| crystal | symmetry | system | method | remark | surface energy σ [J m-2] |
|---|---|---|---|---|---|
| WO3 | Fd-3m | (311) surface | r2SCAN+U | may be polar | 0.8 |
| BiNaTe2(311) | Fd-3m | - | r2SCAN+rVV10 | - | 0.5 |
| InGa | P4/mmm | (101) surface | PBEsol | - | 0.5 |
| TaMoNiBe3 | R3m | (01-12) surface, no spin | r²SCAN | - | 3.0 |
| L10 PdFe(101) | P4/mmm | - | r²SCAN | - | 1.8 |
| zincblende BeSe(110) | - | - | r2SCAN+rVV10 | - | 0.7 |
| BaW6Te6 | P-6 | (10-10) surface | r2SCAN+rVV10 | - | 0.4 |
| Ta2Fe2SnTe | P-4m2 | (102) surface, no spin | r2SCAN+rVV10 | may be polar | 2.5 |